Calculated properties

When the (1 0 1) VTa4Ge3 surface (I4/mcm, tetragonal) (11.1 Å film) is calculated with vdW-DF3-opt1, the work function φ is 4.45 eV. When the (1 1 0) CuScSrTe3 surface (Cmcm, orthorhombic) (4.0 Å film) is calculated with r2SCAN, the γ_surf is 0.56 J/m^2. We ran LDA on the (1 1 0) AlCuFeTi surface (F-43m, cubic) (12.4 Å film) and found that its work function φ is 4.49 eV. When the (1 1 0) CoMgAs surface (Pnma, orthorhombic) (5.0 Å film) is calculated with PBEsol+DMFT, the maximum long-time d-shell magnetic moment in the paramagnetic phase is 0.847 μ_B, the max. instantaneous d moment is 1.536 μ_B and the effective mass enhancement is 2.276. When a neutral O vacancy (site 2 of 2) in NiCr2TiO6 (R3) (40-atom cell) is calculated with PBEsol (remark: doubtful: the run may have ended in a false, metastable or unconverged electronic or spin state), the calculated gap between the highest occupied and lowest unoccupied levels is 0.099 eV. We ran HSE03 on Ni substituting for Ge (site 2 of 2) in TaGe2 (P6222) (16.7% Ni) and found that its N(E) within ~0.4 eV of E_F is 0.469 states/eV per atom. When a neutral Nb vacancy in Ir2WNb (Pmmm, orthorhombic) (32-atom cell, from the pure elements) is calculated with r2SCAN+SOC (remark: doubtful: it includes the strain energy of another functional's geometry), the E_f is 3.60 eV. We ran r2SCAN+SOC on Cu2SrAsSb (P4/nmm, tetragonal) and found that its N(E) within ~0.4 eV of E_F is 0.339 states/eV per atom. When the (110) surface of Sr6GeN2 (C2/m) (9.5 Å film) is calculated with r2SCAN, the calculated energy gap is 0.00 eV. We ran PBEsol on Ni3AuSn6 (R-3m) and found that its formation enthalpy is -0.26 eV atom⁻¹. When an As-on-Se substitution in ordered SrSe0.8Te0.2 (I4/m, tetragonal) (1 in 16) is calculated with PBEsol, the cell spin magnetic moment is 1 μ_B and the maximum local spin moment is 0.472 μ_B. When the (1 0 0) Sn4PSe3 surface (I4/mmm, tetragonal) (8.7 Å film) is calculated with LDA (remark: doubtful: it includes the strain energy of another functional's geometry), the γ_surf is 0.38 J/m^2.